Computed values

crystal  symmetry  method  density of states within about 0.2 eV of the Fermi energy [states/eV per atom]
AlPN2  P-4m2  GGA-PBEsol  0.225